Calculated properties

Task: estimate the RPBE on rescaled r²SCAN geometries result for cleavage through a sheet of Ge on Ru sites in the (0001) plane of Ru (space group P63/mmc) (3.95 Ge per nm² or 1 per 4 primitive cells of the plane, neutral cell, cut between atomic planes 2.13 Å apart) (remark: the same calculation in r2SCAN missed its lab check; may be of another magnetic state).
Answer: segregation energy per Ge atom from the bulk to the relaxed fracture surface (negative for an embrittler) -1.46 eV and relative change in relaxed W_sep vs. the pure crystal -18.6 %